With r2SCAN + spin-orbit coupling, we obtain for PbS2 (space group Pnnm) a spin-orbit-induced spin splitting in the valence band of 0.00 meV, a linear spin-splitting coefficient for holes of 0.00 eV Å, a spin splitting of the conduction band of 0.00 meV and a spin-splitting coefficient α<sub>CB</sub> of 0.00 eV Å. With r2SCAN + spin-orbit coupling, we obtain for AlH2P3O10 (space group P21/c) a spin-orbit-induced spin splitting in the valence band of 0.00 meV, a linear spin-splitting coefficient for holes of 0.00 eV Å, a spin splitting of the conduction band of 0.00 meV and a spin-splitting coefficient α<sub>CB</sub> of 0.00 eV Å. Calculations on Tl<sub>5</sub>BiF<sub>8</sub> (thallium bismuth fluoride) (space group R-3m) with r2SCAN + spin-orbit coupling yield a spin-orbit-induced spin splitting in the valence band of 0.00 meV, a linear spin-splitting coefficient for holes of 0.00 eV Å, a spin splitting of the conduction band of 0.00 meV and a spin-splitting coefficient α<sub>CB</sub> of 0.00 eV Å. Calculations on C<sub>13</sub>H<sub>16</sub>N<sub>2</sub>O<sub>5</sub> (space group P-1) with r2SCAN + spin-orbit coupling yield a spin-orbit-induced spin splitting in the valence band of 0.00 meV, a linear spin-splitting coefficient for holes of 0.00 eV Å, a spin splitting of the conduction band of 0.00 meV and a spin-splitting coefficient α<sub>CB</sub> of 0.00 eV Å. With r2SCAN + spin-orbit coupling, we obtain for Rb<sub>2</sub>PbCd<sub>2</sub>Te<sub>4</sub> (rubidium lead cadmium telluride) (space group C2/m) a spin-orbit-induced spin splitting in the valence band of 0.00 meV, a linear spin-splitting coefficient for holes of 0.00 eV Å, a spin splitting of the conduction band of 0.00 meV and a spin-splitting coefficient α<sub>CB</sub> of 0.00 eV Å. Calculations on CuTaO<sub>3</sub> (copper tantalum oxide) (space group Pnma) with r2SCAN + spin-orbit coupling yield a spin-orbit-induced spin splitting in the valence band of 0.00 meV, a linear spin-splitting coefficient for holes of 0.00 eV Å, a spin splitting of the conduction band of 0.00 meV and a spin-splitting coefficient α<sub>CB</sub> of 0.00 eV Å. Calculations on KTaCl6 (space group C2/c) with r2SCAN + spin-orbit coupling yield a spin-orbit-induced spin splitting in the valence band of 0.00 meV, a linear spin-splitting coefficient for holes of 0.00 eV Å, a spin splitting of the conduction band of 0.00 meV and a spin-splitting coefficient α<sub>CB</sub> of 0.00 eV Å. With r2SCAN + spin-orbit coupling, we obtain for C<sub>9</sub>H<sub>12</sub>BrNO<sub>3</sub>S (space group P-1) a spin-orbit-induced spin splitting in the valence band of 0.00 meV, a linear spin-splitting coefficient for holes of 0.00 eV Å, a spin splitting of the conduction band of 0.00 meV and a spin-splitting coefficient α<sub>CB</sub> of 0.00 eV Å. With r2SCAN + spin-orbit coupling, we obtain for Na<sub>3</sub>NpO<sub>6</sub> (space group P2<sub>1</sub>/c) a spin-orbit-induced spin splitting in the valence band of 0.00 meV, a linear spin-splitting coefficient for holes of 0.00 eV Å, a spin splitting of the conduction band of 0.00 meV and a spin-splitting coefficient α<sub>CB</sub> of 0.00 eV Å. Calculations on La<sub>3</sub>Co<sub>2</sub>ScO<sub>9</sub> (lanthanum cobalt scandium oxide) (space group P-3m1) with r2SCAN + spin-orbit coupling yield a spin-orbit-induced spin splitting in the valence band of 0.00 meV, a linear spin-splitting coefficient for holes of 0.00 eV Å, a spin splitting of the conduction band of 0.00 meV and a spin-splitting coefficient α<sub>CB</sub> of 0.00 eV Å. Calculations on BiAuBr<sub>6</sub> (bismuth gold bromide) (space group P-1) with r2SCAN + spin-orbit coupling yield a spin-orbit-induced spin splitting in the valence band of 0.00 meV, a linear spin-splitting coefficient for holes of 0.00 eV Å, a spin splitting of the conduction band of 0.00 meV and a spin-splitting coefficient α<sub>CB</sub> of 0.00 eV Å. With r2SCAN + spin-orbit coupling, we obtain for ordered Cs<sub>2</sub>K<sub>0.5</sub>Na<sub>0.5</sub>Sb (space group P-6m2) a spin-orbit-induced spin splitting in the valence band of 16 meV, a linear spin-splitting coefficient for holes of 0.19 eV Å and a spin splitting of the conduction band of 0.00 meV. Calculations on AsSe2 (space group C2/m) with r2SCAN + spin-orbit coupling yield a spin-orbit-induced spin splitting in the valence band of 0.00 meV, a linear spin-splitting coefficient for holes of 0.00 eV Å, a spin splitting of the conduction band of 0.00 meV and a spin-splitting coefficient α<sub>CB</sub> of 0.00 eV Å. Calculations on TlCaYCl<sub>6</sub> (thallium calcium yttrium chloride) (space group P-31c) with r2SCAN + spin-orbit coupling yield a spin-orbit-induced spin splitting in the valence band of 0.00 meV, a linear spin-splitting coefficient for holes of 0.00 eV Å, a spin splitting of the conduction band of 0.00 meV and a spin-splitting coefficient α<sub>CB</sub> of 0.00 eV Å. With r2SCAN + spin-orbit coupling, we obtain for C16H18N4S2 (space group P21/c) a spin-orbit-induced spin splitting in the valence band of 0.00 meV, a linear spin-splitting coefficient for holes of 0.00 eV Å, a spin splitting of the conduction band of 0.00 meV and a spin-splitting coefficient α<sub>CB</sub> of 0.00 eV Å. With r2SCAN + spin-orbit coupling, we obtain for RbCsSiTe<sub>2</sub>S (space group C2/m) a spin-orbit-induced spin splitting in the valence band of 0.00 meV, a linear spin-splitting coefficient for holes of 0.00 eV Å, a spin splitting of the conduction band of 0.00 meV and a spin-splitting coefficient α<sub>CB</sub> of 0.00 eV Å. With r2SCAN + spin-orbit coupling, we obtain for MgGeTeO<sub>6</sub> (space group P-31c) a spin-orbit-induced spin splitting in the valence band of 0.00 meV, a linear spin-splitting coefficient for holes of 0.00 eV Å, a spin splitting of the conduction band of 0.00 meV and a spin-splitting coefficient α<sub>CB</sub> of 0.00 eV Å. Calculations on LiTlCa2Cl6 (space group R3) with r2SCAN + spin-orbit coupling yield a spin-orbit-induced spin splitting in the valence band of 6 meV, a spin splitting of the conduction band of 68 meV and a spin-splitting coefficient α<sub>CB</sub> of 0.35 eV Å. Calculations on C<sub>9</sub>H<sub>9</sub>N<sub>3</sub>O<sub>5</sub> (space group P2<sub>1</sub>) with r2SCAN + spin-orbit coupling yield a spin-orbit-induced spin splitting in the valence band of 0.00 meV and a spin splitting of the conduction band of 0.00 meV. Calculations on C<sub>16</sub>H<sub>23</sub>N<sub>3</sub>O<sub>5</sub> (space group P1) with r2SCAN + spin-orbit coupling yield a spin-orbit-induced spin splitting in the valence band of 0.00 meV and a spin splitting of the conduction band of 0.00 meV. With r2SCAN + spin-orbit coupling, we obtain for C20H12AgN3O3 (space group P-1) a spin-orbit-induced spin splitting in the valence band of 0.00 meV, a linear spin-splitting coefficient for holes of 0.00 eV Å, a spin splitting of the conduction band of 0.00 meV and a spin-splitting coefficient α<sub>CB</sub> of 0.00 eV Å. Calculations on Rb<sub>2</sub>Sb<sub>4</sub>S<sub>7</sub> (space group P-1) with r2SCAN + spin-orbit coupling yield a spin-orbit-induced spin splitting in the valence band of 0.00 meV, a linear spin-splitting coefficient for holes of 0.00 eV Å, a spin splitting of the conduction band of 0.00 meV and a spin-splitting coefficient α<sub>CB</sub> of 0.00 eV Å. Calculations on NaGeO(AsO4) (space group C2/c) with r2SCAN + spin-orbit coupling yield a spin-orbit-induced spin splitting in the valence band of 0.00 meV, a linear spin-splitting coefficient for holes of 0.00 eV Å, a spin splitting of the conduction band of 0.00 meV and a spin-splitting coefficient α<sub>CB</sub> of 0.00 eV Å. With r2SCAN + spin-orbit coupling, we obtain for CaAsP (space group C2) a spin-orbit-induced spin splitting in the valence band of 8 meV and a spin splitting of the conduction band of 5 meV. Calculations on Ag<sub>3</sub>Zn<sub>2</sub>F<sub>7</sub> (silver zinc fluoride) (space group I4/mmm) with r2SCAN + spin-orbit coupling yield a spin-orbit-induced spin splitting in the valence band of 0.00 meV, a linear spin-splitting coefficient for holes of 0.00 eV Å, a spin splitting of the conduction band of 0.00 meV and a spin-splitting coefficient α<sub>CB</sub> of 0.00 eV Å. Calculations on C32H30N4O10 (space group P-1) with r2SCAN + spin-orbit coupling yield a spin-orbit-induced spin splitting in the valence band of 0.00 meV, a linear spin-splitting coefficient for holes of 0.00 eV Å, a spin splitting of the conduction band of 0.00 meV and a spin-splitting coefficient α<sub>CB</sub> of 0.00 eV Å. Calculations on Ca<sub>3</sub>Ce<sub>2</sub>ZrN<sub>6</sub> (calcium cerium zirconium nitride) (space group C2/m) with r2SCAN + spin-orbit coupling yield a spin-orbit-induced spin splitting in the valence band of 0.00 meV, a linear spin-splitting coefficient for holes of 0.00 eV Å, a spin splitting of the conduction band of 0.00 meV and a spin-splitting coefficient α<sub>CB</sub> of 0.00 eV Å. Calculations on Cs<sub>3</sub>U<sub>2</sub>O<sub>10</sub>P (space group C2/c) with r2SCAN + spin-orbit coupling yield a spin-orbit-induced spin splitting in the valence band of 0.00 meV, a linear spin-splitting coefficient for holes of 0.00 eV Å, a spin splitting of the conduction band of 0.00 meV and a spin-splitting coefficient α<sub>CB</sub> of 0.00 eV Å. Calculations on C<sub>11</sub>H<sub>12</sub>N<sub>4</sub> (space group P-1) with r2SCAN + spin-orbit coupling yield a spin-orbit-induced spin splitting in the valence band of 0.00 meV, a linear spin-splitting coefficient for holes of 0.00 eV Å, a spin splitting of the conduction band of 0.00 meV and a spin-splitting coefficient α<sub>CB</sub> of 0.00 eV Å. Calculations on Ag<sub>3</sub>InF<sub>6</sub> (silver indium fluoride) (space group P2<sub>1</sub>/c) with r2SCAN + spin-orbit coupling yield a spin-orbit-induced spin splitting in the valence band of 0.00 meV, a linear spin-splitting coefficient for holes of 0.00 eV Å, a spin splitting of the conduction band of 0.00 meV and a spin-splitting coefficient α<sub>CB</sub> of 0.00 eV Å. With r2SCAN + spin-orbit coupling, we obtain for LiInGa<sub>2</sub>F<sub>8</sub> (lithium indium gallium fluoride) (space group P-3) a spin-orbit-induced spin splitting in the valence band of 0.00 meV, a linear spin-splitting coefficient for holes of 0.00 eV Å, a spin splitting of the conduction band of 0.00 meV and a spin-splitting coefficient α<sub>CB</sub> of 0.00 eV Å. Calculations on CdAlRhS<sub>4</sub> (cadmium aluminum rhodium sulfide) (space group P4<sub>1</sub>22) with r2SCAN + spin-orbit coupling yield a spin-orbit-induced spin splitting in the valence band of 8 meV, a linear spin-splitting coefficient for holes of 0.11 eV Å and a spin splitting of the conduction band of 9 meV.